Simulation summary

Task: estimate the PBEsol on HSE06 geometries result for interstitial tungsten in 4H-silicon carbide (4H, q = +3, S = 1/2, approx. Cs point group).
Answer: net spin on all the C atoms 0.46 electrons, net spin on all the Si atoms 0.20 electrons and net spin on all the W atoms 0.34 electrons